(110)-oriented Se2Si surface [No. 122]
functional: band alignment in G0W0 (on r2SCAN's bands)
ionisation energy by G0W0: 7.71 eV
electron affinity by G0W0 at the most stable face: 3.81 eV

Al5Ti3 [No. 65]
functional: r2SCAN
shear modulus: 81 GPa
Young's modulus: 197 GPa

orthorhombic SiAs2 [Pbam]
functional: r2SCAN+D4
net moment: 0.00 μB per atom

Ag5In3Sr2 [No. 72]
functional: r2SCAN
volume: 24.8 Å³ per atom

CaH4K2 [No. 139]
functional: an optimally tuned hybrid
calculated band gap: 6.45 eV

Cu2NiO2 [No. 15]
functional: r2SCAN
calculated least direct gap: 0.51 eV

Au3Bi2Rb3 [No. 166]
functional: r2SCAN+rVV10
density: 7.95 g/cm³
energy above competing phases: -18 meV/atom
cohesive energy: 2.79 eV/atom

Ag3Cl6Sc [No. 148]
functional: r2SCAN
electronic permittivity by r2SCAN: 4.01

In5P3Te3 [No. 8]
functional: r2SCAN+rVV10
volume: 29.9 Å³ per atom

hexagonal GaTe
functional: rev-vdW-DF2
net moment: 0.00 μB per atom

CaNO2Ta [No. 33]
functional: r2SCAN
shear modulus: 104 GPa
Young's modulus: 256 GPa

Cs2O4Te [No. 62]
functional: HSE06+D3
volume: 23.0 Å³ per atom